crystal; space group; case; theory; remark; result
ordered Mg0.75Cd0.25Te; P-43m, #215; Te-site O (O_Te), atomically ordered alloy; hybrid DFT (HSE06); "spin-orbit coupling matters here, and is left out; a charge may not be stable; the host's gap may be too narrow"; "(0/−) thermodynamic transition level above the valence band edge 2.61 eV; (0/−) thermodynamic transition level below the conduction band edge 0.15 eV; (−/2−) thermodynamic transition level above the valence band edge 2.64 eV; (−/2−) thermodynamic transition level below the conduction band edge 0.12 eV"
Si3H8* → SiH3SiH2* + SiH3* step on a mixed Ru/Si-terminated CsCl-type RuSi(110) slab carrying 14.4 extra Si atoms per nm²; -; 0.97 nm² surface supercell; harmonic transition-state theory on RPBE//rev-vdW-DF2; the reactant is unbound in this method, so this means little; "log10 of the forward rate coefficient in s⁻¹ at 200 °C -2.1; log10 of the forward rate coefficient in s⁻¹ at 300 °C 0.4; log10 of the forward rate coefficient in s⁻¹ at 400 °C 2.1"
decomposition of adsorbed SiCl4 to adsorbed SiCl3 and adsorbed Cl on silicon-terminated tetragonal WSi2(112) with 8.0 preadsorbed chlorine atoms per square nanometer; -; 1.24 nm² surface supercell; harmonic transition-state theory on r2SCAN+rVV10//rev-vdW-DF2; "the same calculation in rev-vdW-DF2 missed its lab check on clean surfaces' barriers; the surface itself rearranges; the layer has a lower arrangement that the search missed; the barrier may be too high, as the path starts above the reactants' lowest state; the layer rearranges into a higher form than its reference, and a lower one may exist; may include a further rebuilding of the surface; may be too fast, as any rise to the separated fragments isn't counted"; "log10 of the forward rate coefficient in s⁻¹ at 200 °C -22.7; log10 of the forward rate coefficient in s⁻¹ at 300 °C -16.7; log10 of the forward rate coefficient in s⁻¹ at 400 °C -12.5"
gaseous SbMe; -; name: methylantimony; binary-encounter-Bethe (BEB) theory on G0W0 levels//ωB97X-D3(BJ); this method missed its lab check; maximum total electron ionization cross section σ_max 8.67 Å²
GaP; -; Ga-site Li (Li_Ga), charge -1, spin 1/2, about C3v symmetry, nucleus: P with 3 Ga at 2.34 Å and 1 Li at 2.54 Å, with the most spin; DD-PBE0 on HSE06 geometries; -; site spin magnetisation (Voronoi-cell integration) 0.344 electrons
clean Ir(111) surface; -; "O atom (in C5H7O2; bonded to C, and to Ir of the surface; O-C 1.26 Å, O-surface Ir 2.16 Å) of the adsorbed product of the step Cu(acac)2 → Cu(acac)* + acac*, at a coverage of 0.98/nm²"; r2SCAN ΔSCF on r2SCAN+rVV10 geometries; "not checked against measurements; the product may have lower forms"; "O 1s BE shift from O with 2 bonded H neighbors in H2O vapor (WF of the adsorbate-free surface added) -3.30 eV; initial-state O 1s binding energy shift (vs. O bound to 2 H in gaseous H2O, work function of the adsorbate-free surface added) 1.84 eV; final-state (FS) term of the O 1s CLS (ref. O bound to 2 H in H2O gas, adsorbate-free surface WF added) -5.14 eV"
Si-site Sb near the boundary between SiO2 and polar-face 4H-SiC; -; site bound to 4 C in 4H-SiC, 1.3 Å from interface 2, where its (000-1) carbon face meets SiO2; TASK; "one site in one model; a metastable level in HSE06; includes a wider rearrangement of the stack; not converged with the cell's size; the same calculation in HSE06 missed its lab check"; defect level (0/-1) above E_V of 4H-SiC 0.59 eV
the reaction Hf(HN(CH3)2)Cp(NH)* → HfCp(NH)* + HN(CH3)2* on Hf/N-terminated HfN(100); -; -; harmonic transition-state theory on RPBE//rev-vdW-DF2; -; "log10 of the forward rate coefficient in s⁻¹ at 200 °C 10.1; log10 of the forward rate coefficient in s⁻¹ at 300 °C 10.6; log10 of the forward rate coefficient in s⁻¹ at 400 °C 10.9; 300 °C reverse rate constant per site at unit coverages, log10(k/s⁻¹) 4.5"
α-cristobalite SiO2(101) with a single-silanol density of 4.9 nm⁻²; -; band of the O-H stretch of weakly hydrogen-bonded OH bonded to Si (one mode per cell) at the reacting site before the step O-Ru(C5H5)* + H2O + H2O → O-Ru(OH)* + CpH + H2O (earlier: RuCp2 binds at O-H and loses Cp as CpH), 1.6 nm² supercell; r2SCAN+rVV10; -; "mean internuclear distance r of the bonds taking part in the stretch 0.969 angstrom; axial component of the bond's Cartesian interatomic force constant 46.7 eV/Å²; d(H···O) 2.30 angstrom"
Ge; -; complex of a substitutional Sb atom and a substitutional In atom (Sb_Ge–In_Ge), at the measured lattice, charge 0, atom: In with 3 Ge at 2.54 Å and 1 Sb at 2.74 Å, part of the defect; PBEsol ΔSCF on r2SCAN geometries; "such values missed their lab check, which had only other elements; one k-point can split like atoms by about 0.3 eV"; In 3d binding energy minus that of indium substituting for germanium in charge state -1 0.40 eV
HfO4Si; I4_1/amd, #141; complex of Si on the Hf site and O-site F (Si_Hf–F_O), spin-1/2 center with charge 0 and roughly C1 symmetry; PBEsol on HSE06 geometries; -; "combined contribution of all fluorine atoms to the net spin magnetisation 0.04 electrons; combined contribution of all hafnium atoms to the net spin magnetisation 0.01 electrons; combined contribution of all oxygen atoms to the net spin magnetisation 0.34 electrons; combined contribution of all silicon atoms to the net spin magnetisation 0.61 electrons"
amorphous indium zinc oxide with an atomic In:Zn ratio of 1:1; -; "O atom (bonded to 2 In and 2 Zn; 2.98 Å from the defect) at an O vacancy with one H 2.0 Å away (charge -1; as H on metal; the missing O was bonded to 3 In and 1 Zn; the metals nearest to the vacant site are Zn at 1.5 Å, In at 2.0 Å, In at 2.3 Å, In at 2.8 Å and In at 3.0 Å)"; HSE06 on r2SCAN geometries; "such values missed their lab check; a learned potential made the glass; it may ionize in a larger cell; metals trap two of the electrons, and in HSE06 such forms are almost never as stable as charge +1"; C_Q(¹⁷O) 2.22 MHz
reaction Mo(CH2CHCH2)Cp(CO)2* → Mo(CH2CCH2)Cp(CO)2* + H* on Mo(321) precovered with 1.8 (Cp) per nm²; -; 1.67 nm² surface supercell; RPBE//rev-vdW-DF2; -; TS energy vs. gas-phase reactant -0.16 eV
Mo_i in amorphous MgAl2O4; -; charge state +4, averaged over the lowest-energy site in each cell; DFT (r2SCAN); "this method missed its lab check; a learned potential made the glass"; distance from Mo to its nearest neighbor 1.97 angstrom
Mo migration along the Ti-terminated Rh(111)/TiN(111) coincidence interface; -; surface cell ratio 16:13, misorientation 13.9°, ε1 = -0.4% and ε2 = -0.4% in TiN; DFT (r2SCAN); "this method missed its lab check; an idealized interface; metastable, as the host can rebuild around the defect"; "migration energy of the Mo–vacancy pair on Rh sites along [-101] 2.30 eV; migration energy of the Mo–vacancy pair on Rh sites along [1-21] 2.30 eV"
AlN; -; Al-site Be (Be_Al), spin magnetic moments of 1 and 0 μB in charge states 0 and -1, respectively; DFT (r2SCAN); such values missed their lab check; "effective vibrational energy ħΩ of the charge 0 state along the 0/-1 configuration coordinate 44 meV; Franck–Condon shift d_FC in charge state -1, from the geometry of charge state 0 1.18 eV; Huang–Rhys S of the final charge state -1 after a vertical transition at the geometry of charge state 0 17; effective vibrational energy ħΩ of the charge -1 state along the 0/-1 configuration coordinate 65 meV; PL band width W(0 K) for electron capture by the 0 state 0.56 eV"
gas-phase dissociative ionization e⁻ + Co(CO)2(NO)(SMe2) → Co(CO)(NO)(SMe2) + CO⁺ + 2 e⁻; -; -; r2SCAN-D4//ωB97X-D3(BJ); not checked against measurements; thermochemical threshold at 0 K 15.61 eV
Si; -; complex of a substitutional Te atom and a substitutional Sb atom (Te_Si–Sb_Si), charge 0, spin 1/2, about C3v symmetry, nucleus: Si with 4 Si at 2.34 to 2.36 Å, 5.75 Å from the atom with the most spin, mean of 3 alike; hybrid DFT (HSE06); "the cell is far too small for this state; the isotropic part lacks core polarization"; "²⁹Si A-tensor principal component of least magnitude -21.2 MHz; ²⁹Si hyperfine parameter A_2 (principal values ordered by magnitude) -21.4 MHz; ²⁹Si A-tensor eigenvalue of greatest magnitude -22.3 MHz"
one F atom on free-standing graphene with a four-atom hole (one C and its three neighbours) whose 6 rim atoms each carry one H; -; at the transition state for passing through; HSE06-D3(BJ) on r2SCAN+rVV10 geometries; -; net spin magnetic moment μ_s 1 μ_B
a free-standing (112) film of 8 cation layers cut from tetragonal (P42/nmc) ZrO2; -; indexed on a 3.6 × 3.6 × 5.2 Å cell, with 2 × (O replaced by 2 F) on each face per 37 Å² cell; r2SCAN+rVV10; "not checked against measurements; it may have no barrier to the lower form; only metastable"; "surface energy per unit area (mean of both faces, relative to the crystal and free HF and H2O at 0 K) -0.5 J/m^2; E_form referenced to monoclinic P21/c bulk and free molecular HF and H2O at 0 K -70.5 meV per cation; excess energy over the most stable geometry identified for the same slab 5 meV per cation; absolute electrostatic potential energy difference between the vacuum regions on either side of the slab 0.00 eV"
HF2⁻-mediated aqueous cleavage, with NH4⁺, of the Si-Si bond of SiF-Si at a cage corner, in a ten-atom silicon cluster model capped with H mimicking a (111) face; -; 1 M pre-complexed etchant, +3 explicit H2O, associative route; PBE0-D3(BJ)/SMD//B3LYP-D4; "this method missed its lab check; no saddle was found, so a constrained structure stands in for it"; Gibbs energy change from the separated reactants to transition state 2 (Si–Si bond scission) at 25 °C 93.5 kJ/mol
bare TiSi2 (001) substrate (C54 phase); -; "surface Ti atom (bonded to 8 Si, and to O of the adsorbate; 0.2 Å above the adsorbate-free surface's top heavy atom) beside intact adsorbed MoOCl4, at a coverage of 0.64/nm²"; r2SCAN ΔSCF on r2SCAN+rVV10 geometries; "its lab check passed, but had no case like this; the thin slab distorts; the surface is metastable, as it has a lower form; partly dissociated, with a bond stretched by over 18%; at best metastable, as a reacted form is lower"; "Ti 2p3/2 core-level shift with respect to the substrate line 0.76 eV; ΔBE_initial(Ti 2p3/2) vs. substrate peak 0.89 eV; final-state relaxation term in BE(Ti 2p3/2) − BE(substrate Ti 2p3/2) -0.13 eV"
(CH3)2NNH2 adsorbed on C2H5-precovered Ru(0001) with 4.9 C2H5 per nm²; -; 1.02 nm² surface supercell; RPBE//rev-vdW-DF2; "the same calculation in rev-vdW-DF2 missed its lab check on clean surfaces; the layer has a lower arrangement that the search missed; the search may have missed a lower arrangement of the layer"; "adsorption energy, with more negative values meaning stronger binding 0.49 eV; adsorption energy difference from the bare surface (positive if weaker) 0.98 eV"
pristine hexagonal La2O3(0001); -; "surface O atom (bonded to O and 3 La; 1.5 Å below the adsorbate-free surface's top heavy atom) beside reacted XeF2 (split into Xe (on La) and 2 × F (on La)), at a coverage of 0.83/nm²"; HSE06 ΔSCF on r2SCAN+rVV10 geometries; "its lab check passed, but had no case like this; other products may be lower; a little less sure, as it converged slowly"; O 1s binding energy (referenced to the vacuum level of the adsorbate-free surface, calibrated to one measured line) 536.17 eV